Calculations on In3Ga2N5 in I-4m2 with PBEsol yield an incompressibility of 153 GPa.
Experimentally, ZnS (zincblende, F-43m) has a band gap of 3.8 eV (direct). With rVV10, we obtain for 15R-zinc sulphide a calculated direct gap E_g,dir of 1.786 eV.